First-principles data

CdGePAs (Cc) by DFT (PBEsol) -> bulk modulus 67 GPa
RbUAuTe3(110) slab (Cmcm), 12.5 Å slab by DFT-LDA -> work function 4.3 eV
Hf4TeSe3H4I4 (R3m) by DFT-LDA (remark: doubtful: it includes the strain energy of another functional's geometry) -> energy of formation -1.1 eV/atom
Ti2Pd9Ge (P4/mmm), Zn substituting for Pd (site 3 of 4), 1 in 36 by HSE06 hybrid DFT -> substitution energy 0.4 eV
Al2TeSe4(100) slab (I4/m), 11.2 Å slab by r2SCAN+D4 -> calculated band gap 1.2 eV
Sr4CdCuP2As2 (Cm) by HSE06 hybrid DFT -> calculated band gap 0.0 eV
NpTe(110) slab (Fm-3m), 4.3 Å slab by r2SCAN+SOC -> work function 3.4 eV
ordered In0.625Al0.375Sb (Pm), neutral In monovacancy (V_In) (site 3 of 5), cell size N_atoms = 32 by r2SCAN meta-GGA -> mean outward shift of the defect site's first shell of neighbours -0.305 Å, largest shift of a host atom 0.401 Å
BaMgAg (I4/mmm), neutral Mg interstitial, 30-atom cell by HSE06 hybrid DFT -> density of states within about 0.4 eV of the Fermi level 0.651 states/eV per atom
Ti3TaAl4 (C2/m), Zn substituting for Al (site 1 of 2), 1 in 16 by rev-vdW-DF2 -> density of states within about 0.4 eV of the Fermi level 0.782 states/eV per atom
LiAgAl2Se4 (I-4) by DFT (PBEsol) -> elastic constant C44 24.80 GPa, Poisson's ratio (Hill average) 0.337, longitudinal speed of sound in a polycrystal 4.118 km/s, transverse speed of sound in a polycrystal 2.040 km/s, elastic Debye temperature 238.1 K
Cu4PbGeS4Se2 (Cm) by PET-OMat-S (machine-learned potential) -> bulk modulus 61 GPa
ordered KCu2NbTe0.5Se3.5 (P1), middle dopant–dopant configuration by CHGNet 0.3.0 (machine-learned potential) -> interaction energy of the pair (negative for attraction) 0.000 eV
ordered Sc0.5Al0.5N (R3m), S on the N site (S_N) (next to 4 Sc), 1/16 substitution by r2SCAN meta-GGA -> lattice constant a 3.278 Å, lattice constant c 32.98 Å, mean distance from the doped site to its 4 nearest neighbours 2.427 Å, change in volume per atom 3.142 %
ordered Hg0.2Zn0.8S0.2Te0.8(11-20) slab (R3m), 8.5 Å slab by HSE06 hybrid DFT -> calculated smallest direct gap 2.220 eV
LaZnAl (C2/m), neutral C interstitial (C_i), cell size N_atoms = 24 by r2SCAN meta-GGA -> largest shift of a host atom 0.155 Å